First-principles data

formula & space group & theory & absorption cross section per unit volume of a small sphere in water from 400 to 700 nm [μm²/μm³] & absorption cross section per unit volume of a small sphere in water from 700 to 1350 nm [μm²/μm³] \\
\hline
Sc$_6$C$_2$PSe$_3$ & C2/m & r²SCAN & 10 & 2.4 \\